According to GGA-PBEsol, TiMoGeSi₃(100) surface in #5 (4.1 Å thick film) has a density of states within about 0.2 eV of the Fermi level of 0.508 states/eV per atom.